First-principles data

With HSE06-D3(BJ)//r²SCAN+rVV10, we obtain for the reaction Mg* + CO(g) → Mg(CO)* at a top Mg atom (originally bonded to 5 F) on MgF2(110) (1.58 nm² cell) (remark: not checked against measurements) a ΔE of ligand uptake of -0.53 eV. Calculations on a substrate-free ZrO$_2$ film 2 cation layers thick, cut parallel to the (001) plane of the tetragonal P42/nmc crystal (Miller indices based on a 3.6 × 3.6 × 5.2 Å unit cell, relaxed in-plane lattice constants, areas taken before relaxation, unpassivated) with one-shot HSE06 on r²SCAN+rVV10 orbitals and geometries (remark: not checked against measurements) yield a surface energy σ (mean of both faces) of 0.59 J m⁻², an energy above the bulk monoclinic (P21/c) polymorph of 570.5 meV per cation and a bulk energy of the parent phase with respect to monoclinic P21/c bulk of 96.6 meV per cation. With rev-vdW-DF2//PBE0-D3(BJ), we obtain for the gas-phase reaction Ni(EtCp)2 → NiH(EtCp) + cyclo[C(CHCH3)CHCHCHCH] (remark: not checked against measurements) an enthalpy of reaction at 298 K of 248.5 kJ/mol. Calculations on cyclo[C(CHCH3)CHCHCHCHCH] adsorbed on Ru(0001) precovered with 2.0 CN per nm² (supercell area of 1.02 nm²) with RPBE//rev-vdW-DF2 (remark: the same calculation in rev-vdW-DF2 missed its lab check on clean surfaces) yield a formation energy relative to CH$_4$(g) and H$_2$(g) of 8.11 eV and a change in adsorbate binding energy from the clean surface (positive = weakened, negative = strengthened) of -0.02 eV. Calculations on V_O with 2 added Cl near the a-HfO$_2$/a-In$_2$O$_3$ interface (0.6 Å from interface 1 on the amorphous In$_2$O$_3$ side) with HISS (remark: one site in one model; includes a wider rearrangement of the stack; not checked against measurements) yield a −ΔE for the capture of 2 free Cl atoms, with q = +1 before and after capture of 3.28 eV, a −ΔE for the capture of 2 free Cl atoms, with q = 0 before and after capture of 4.26 eV and a passivation energy gain relative to 2 free Cl atoms (positive = bound), for the Fermi level at E$_C$ in a-In$_2$O$_3$ of 4.26 eV. With GGA-PBEsol, we obtain for Be-doped, O-deficient anatase TiO$_2$ (1 Be_Ti + 1 V_O in 8 f.u.) (lowest-energy configuration found, relaxed to zero stress, space group P1, parent anatase axes with a ≤ b, single domain at 0 K and constant strain) (remark: the same calculation in r2SCAN+rVV10 missed its lab check) a directionally averaged static relative permittivity ε$_r$ of 27.6, a total (electronic + ionic) dielectric constant along a of 30.7, a static dielectric constant along b of 32.1 and a static dielectric constant along c of 20.1. With ωB97M-V//ωB97X-D3(BJ), we obtain for the gas-phase dissociative electron attachment e⁻ + Si(OMe)3 → Si(OMe)2 + OCH3⁻ (remark: not checked against measurements) a thermodynamic threshold (T = 0 K) of 1.14 eV. Calculations on a 6-atom iridium nucleus on the clean α-Al$_2$O$_3$(0001) surface (prior to any reaction with the substrate) with r²SCAN+rVV10 (remark: this method missed its lab check; the flat form isn't level) yield an energy of the heaped or upright form less the flat-lying form of -0.12 eV. Calculations on the reaction [C4H9S]* + Hf(NEtMe)4 → NEtMe* + [C4H9S]Hf(NEtMe)3 (Hf(NEtMe)4 = tetrakis(ethylmethylamido)hafnium) at a full inhibitor layer of butanethiol (bound by BuSH + OH* → C4H9S* + H2O; 3.3 per nm²) on OH-terminated amorphous HfO$_2$ (6.7 OH nm⁻²) (in-plane cell area 1.19 nm², pressure of the gas 10 Pa) with transition-state theory on rev-vdW-DF2//r²SCAN+rVV10 (remark: not checked against measurements; from a constrained structure, not a true saddle; one patch of a glass that a learned potential made; with estimated vibrations) yield a log10(k/s⁻¹) from the adsorbed state at 250 °C of -2.2. With r²SCAN, we obtain for an O atom (bonded to 3 In; to 3 In and 1 Ga without the defect; 2.91 Å from the defect) at an O vacancy (charge +2; the missing O was bonded to 3 In and 1 Zn; nearest metals In at 2.3 Å, In at 2.4 Å, In at 2.4 Å, Zn at 2.7 Å and Ga at 3.6 Å) in amorphous In-Ga-Zn oxide (In:Ga:Zn = 4:1:1) (remark: such values missed their lab check; a learned potential made the glass; includes a lasting rearrangement of the glass) a nuclear quadrupole coupling constant C_Q of ¹⁷O of 4.82 MHz and a quadrupolar asymmetry of 0.47. With DD-PBE0 on HSE06 geometries, we obtain for Al on Si's site next to interstitial O in 4H-SiC [P63mc] (4H polytype, charge 0, spin 1/2, on the quasi-cubic site of Si, about Cs symmetry, nucleus: C with 1 O at 1.37 Å, 2 Si at 1.82 Å and 1 Al at 2.36 Å, with the most spin) an isotropic HFCC for ¹³C of 69.5 MHz, an axial component b of the carbon-13 hyperfine tensor (A∥ = a + 2b) of 65.0 MHz and an atomic spin population (Voronoi partitioning) of 0.640 electrons. Calculations on PO$_2$(OH)$_2$⁻ (aq) (tetrahedral configuration, multiplicity 1) with B3LYP-D4/C-PCM with no outer waters yield a P–O(oxo) bond distance of 1.494 Å and a length of the P–O(H) bond of 1.624 Å. Calculations on the reaction C5H13O2Si* → C3H7* + C2H6O2Si* at a full inhibitor layer of trimethoxy(propyl)silane (bound by Si(nPr)(OMe)3 → SiC5H13O2* + CH3O*; 1.7 per nm²) on bare TiN(100) (1.78 nm² cell) with transition-state theory on r²SCAN+rVV10 (remark: this method missed its lab check on layers' densities and losses; an unconfirmed saddle; the products may lie far above their lowest places; the saddle may be that of another motion; with estimated vibrations) yield a decadic logarithm of the reverse reaction rate constant, k in s⁻¹, at 250 °C of 12.7. With a collision-limit estimate on r²SCAN-D4//PBE0-D3(BJ), we obtain for the gas-phase reaction InCl2(OEt) → InCl2 + OEt (remark: not checked against measurements) a maximum possible log10 k∞ at 200 °C, k∞ in s⁻¹ of -9.3, a maximum possible log10 k∞ at 300 °C, k∞ in s⁻¹ of -4.2 and a maximum possible log10 k∞ at 400 °C, k∞ in s⁻¹ of -0.7. With HSE06, we obtain for a Pt-for-Hf substitution (PtHf) in ordered Hf$_{0.5}$Zr$_{0.5}$O$_2$ [Pc, #7] (spin state with total moment 1 μB for defect charge -3 and 0 μB for defect charge -4) (remark: it has rearranged away from the named sites; one charge is never the lowest (negative U)) a (-3/-4) defect level above the top of the valence band of 3.74 eV and a (-3/-4) defect level below the bottom of the conduction band of 1.88 eV. With r²SCAN with spin–orbit coupling, we obtain for Td-NbIrTe$_4$ (r2SCAN-optimized geometry with lattice parameters a < b < c) (remark: without dispersion, so weakly bound layers or chains may lie too far apart; its Fermi surface is small, so slight doping could change this greatly) a Sharvin conductance per unit area through the (111) plane of 0.0568 ×10¹⁵ S/m². Calculations on O_i in low-density a-InGaZnO$_4$ (ρ = 5.24 g/cm³) (charge 0, as a peroxide ion, with O bonded to Ga at 1.93 Å, Zn at 2.25 Å, In at 2.48 Å, and O bonded to Zn at 2.11 Å, In at 2.15 Å, Zn at 2.38 Å) with r²SCAN (remark: a learned potential made the glass) yield a length of the O-O bond of 1.503 Å, an ω$_{max}$ of the defect (harmonic, host fixed) of 856 cm⁻¹ and an average Bader effective charge of the O in question of -0.71 e. Calculations on the reaction SiF* + H* → HF* + Si* on Mo(110) with rev-vdW-DF2 (remark: not checked against measurements) yield a reaction energy with each species adsorbed separately of 1.89 eV. With r²SCAN + T-matrix and Boltzmann transport, we obtain for Sb on Si's site in beta-Si3N4 [P63/m] (charge -1, Sb relaxed off the site, like an interstitial beside a vacancy, no free-carrier scattering, 1e20 defects/cm³, averaged over directions) (remark: this method missed its lab check on dopants that give free carriers; the defect's scattering is probably a little low; this method makes the pure crystal's conductivity far too high) a lattice thermal conductivity at 300 K with a boundary scattering length of 20 nm of 16.0 W m⁻¹ K⁻¹, a lattice thermal conductivity at 300 K with a boundary scattering length of 100 nm of 27.6 W m⁻¹ K⁻¹ and a lattice thermal conductivity at 300 K with a boundary scattering length of 1000 nm of 41.2 W m⁻¹ K⁻¹. With RPBE//rev-vdW-DF2, we obtain for surface decomposition of TaI$_4$* to TaI$_3$* + I* on the Si termination of TaSi$_2$(10-12) (remark: this method puts whole depositions too far uphill; the surface itself rearranges) a reaction energy with each species adsorbed separately of -0.38 eV. With r²SCAN with spin–orbit coupling, we obtain for CaCd$_2$ [Imma, #74] (r2SCAN-optimized geometry with lattice parameters a < b < c) a Sharvin conductance per unit area through the (001) plane of 0.482 ×10¹⁵ S/m², a Sharvin conductance per unit area through the (100) plane of 0.462 ×10¹⁵ S/m², a Sharvin conductance per unit area through the (010) plane of 0.493 ×10¹⁵ S/m², a Sharvin conductance per unit area through the (110) plane of 0.481 ×10¹⁵ S/m², a Sharvin conductance per unit area through the (101) plane of 0.486 ×10¹⁵ S/m² and a Sharvin conductance per unit area through the (011) plane of 0.501 ×10¹⁵ S/m². With LC-ωPBE, we obtain for a Si DB backed by three N atoms near the interface of Si$_3$N$_4$ with the polar faces of Al$_{0.25}$Ga$_{0.75}$N (5.1 Å into the amorphous Si3N4 from interface 2, the N face, (000-1), of Al0.25Ga0.75N against Si3N4, total charge 0, reaction: Si• + HF → Si-F + H) (remark: one path at one site in one model; not checked against measurements) a FS energy referenced to the separated reactants, neutral dangling bond and gas-phase HF of -0.51 eV and a ΔE$_{rxn}$ (separated reactants → separated products) of -0.72 eV. Calculations on the aqueous reaction HCl + [Si(OH)3(OIn(OH)3)]⁻ → Si(OH)4 + [InCl(OH)3]⁻ (1 M undissociated species in pure water, implicit solvent only) with ωB97M-V/C-PCM//B3LYP-D4 (remark: checked against only a few measurements) yield a Gibbs free energy of reaction at 25 °C of -75.6 kJ/mol. With LAK + Landauer transport, we obtain for the fcc Cu(111) / one sheet of graphene / hcp Ru(0001) junction (from the bottom layer upward, supercells of 16:16:13 surface cells, maximum applied strain 1.8%, layer-to-layer rotations of 0° then 14° in the close-packed rows, zigzag rows for the sheet) (remark: the same calculation in r2SCAN missed its lab check on sharp joins of pure metals; an idealized interface) a specific resistance of 4.45 fΩ m², a 1 − T̄ for electrons incident from the lower Cu (T̄ = mean transmission probability) of 82.9 %, an average probability that an electron coming from the upper Ru is reflected of 88.5 % and a specific Landauer conductance (per unit area) of 0.1925 ×10¹⁵ S/m². With transition-state theory on r²SCAN+rVV10, we obtain for the reaction Ru(chd)(CO)3 → Ru(chd)(CO)2* + CO (Ru(chd)(CO)3 = tricarbonyl(1,3-cyclohexadiene)ruthenium) at a full inhibitor layer of acetic acid (bound by AcOH + OH* → C2H3O2* + H2O; 0.7 per nm²) on methylated amorphous SiO2 (a model of SiOCH), with 2.8 Si-CH3 and 1.4 OH per nm² (1.45 nm² cell, gas at 10 Pa) (remark: not checked against measurements; one patch of a glass that a learned potential made; the slab may have a lower form; with estimated vibrations) an E$_a$,des of the gaseous product at 250 °C (Arrhenius) of 0.20 eV, a log10 of the pre-exponential of the product desorption step in s⁻¹ at 250 °C of 14.7 and a log10 of the desorption rate constant of the gaseous product in s⁻¹ at 250 °C of 12.7. With B2GP-PLYP-D3(BJ)//ωB97X-D3(BJ), we obtain for the loss of SiH$_3$ from Ti(SiH$_3$)Cl$_3$ to give TiCl$_3$ in the gas phase (remark: not checked against measurements) a bond cleavage energy at 0 K of 1.85 eV. Calculations on a molecule of O$_2$ occupying an interstice in an amorphous oxide of In and Zn in the atomic ratio 1:1 with DD-PBE0 (remark: a learned potential made the glass; not checked against measurements, and a related check on crystals missed; the sites that gave a value needn't be typical) yield a standard deviation over sites beside voids of the effective correlation energy U of 0.39 eV. With B2GP-PLYP-D3(BJ)//ωB97X-D3(BJ), we obtain for gaseous GaMeBr2 (name: dibromo(methyl)gallium) (remark: not checked against measurements) an IE_ad of 9.79 eV, an adiabatic EA of 1.23 eV and a vertical detachment energy (VDE) of the anion of 2.37 eV. With a collision-limit estimate on CCSD(T)//PBE0-D3(BJ), we obtain for the gas-phase reaction Ru(CO)3 → Ru(CO)2 + CO (remark: not checked against measurements; a ground state's spin is unsure) a maximum possible log10 k∞ at 200 °C, k∞ in s⁻¹ of 0.7, a maximum possible log10 k∞ at 300 °C, k∞ in s⁻¹ of 3.6 and a maximum possible log10 k∞ at 400 °C, k∞ in s⁻¹ of 5.6. Calculations on the vacancy–Ga complex (VO–GaIn) in bixbyite In$_2$O$_3$ (defect charge +2, In site with CN = 6, host d(In–O) = 2.13–2.23 Å) with r²SCAN (remark: such values missed their lab check) yield an initial-state O 1s core-level binding-energy shift relative to the perfect crystal, averaged over 2 atoms 3.4 Å from the defect center of 0.79 eV, an O 1s XPS binding energy shift from the pristine host (initial-state approximation, one atom 3.8 Å away from the defect center) of 0.92 eV and an initial-state O 1s core-level binding-energy shift relative to the perfect crystal, averaged over 2 atoms 4.3 Å from the defect center of 0.70 eV. Calculations on Cl$_2$ on free-standing single-layer h-BN (coverage 0.74 × 10¹⁴ cm⁻², molecular state) with rev-vdW-DF2//r²SCAN+rVV10 (remark: not checked against measurements) yield a ΔE$_{ads}$ (negative means binding) of -0.25 eV. With r²SCAN ΔSCF, we obtain for an O atom (bonded to 4 Zr at 2.20 to 2.23 Å; 4.4 Å into the monoclinic ZrO2(010) from the electrode's outer plane) in a stack of TiN(001)/m-ZrO$_2$(010)/TiN(001) (+5.5 O/nm²) (remark: atoms' shifts narrowly missed their lab check; one small model of the interface; the shift's zero is unsure by a few tenths of an eV) an O 1s core-electron binding energy shift (ΔCEBE), zeroed at the mean 3 to 5.5 Å from the metal in the monoclinic ZrO$_2$(010) layer of 0.06 eV.